DFT results

| crystal | space group | functional | remark | energy of mixing from Nb2SbO7F and Ta2SbO7F in the Cmmm structure [meV/atom] |
|---|---|---|---|---|
| TaNbSbO7F | Amm2 | B3PW91 | doubtful: it includes the strain energy of another functional's geometry | 0.050 |